According to the study of doping limits (r2SCAN, against HSE06's band edges), Rb2BeO2 (rubidium beryllium oxide) (P21/c, monoclinic) has a p-type Fermi-level pinning energy above the valence-band maximum of 0.30 eV and an E_C − E_F at the n-type doping limit of 1.09 eV. At the vdW-DF3-opt2 level, CuNb8Si2S16F6 (P-3m1) shows a volume per atom of 19 Å³ per atom. At the r²SCAN level, BaZr12C9O6 (C2/m, monoclinic) shows a volume per atom of 15 Å³ per atom. According to r²SCAN, NdAcON (P4/mmm, tetragonal) has a volume per atom of 18 Å³ per atom. At the HSE level, Sc2HfO5 (scandium hafnium oxide) (Cmc21, orthorhombic) shows a theoretical E_gap of 6.5 eV. At the r2SCAN+rVV10 level, Ba2H2Te (I4/mmm, tetragonal) shows a volume per atom of 26 Å³ per atom. According to r²SCAN, Ac5RuS4 (actinium ruthenium sulfide) (C2/m, monoclinic) has a shear elastic modulus of 31 GPa and a Young's modulus (Y) of 80 GPa. According to r²SCAN, Mn5In2N5 (I4/mmm) has an E_f of -0.4 eV atom⁻¹.